With r2SCAN, we obtain for a neutral vacancy on the In sublattice (V(In)) (site 6 of 8) in ordered InP0.625As0.375 (space group P3m1, trigonal) (48-atom simulation cell) a mean outward shift of the defect site's first shell of neighbours of -0.163 Å and a largest shift of a host atom of 0.392 Å.
With HSE06+D3(BJ), we obtain for indium sulfide (InS) (space group C2/m, monoclinic) a computed band gap of 1.6 eV. Measurements on InS (orthorhombic, Pnnm) find a band gap of 2.07 eV (4.2 K).
With AM05, we obtain for the (11-20) face of SrCaNiZn intermetallic (space group R3m, rhombohedral) (6.3 Å thin film) a work function of 1.9 eV.
Calculations on Zr2Ta4C5Si (space group Pm, monoclinic) with r2SCAN yield a density of states within about 0.4 eV of the Fermi level of 0.292 states/eV per atom.